First-principles data

formula & system & method & average AIM (Bader) charge of Er [e] & average AIM (Bader) charge of Hf [e] & average AIM (Bader) charge of O [e] \\
\hline
Er-doped polar orthorhombic HfO$_{2}$ (Pca2₁) with Er on 6.25% of cation sites and charge-compensating vacancies on 1.56% of O sites & epitaxially strained to the (001) plane of the polar phase at 0% biaxial strain, in its own lowest-energy orientation, single Hf$_{30}$Er$_{2}$O$_{63}$ SQS & r2SCAN+rVV10 & 2.20 & 2.73 & -1.37 \\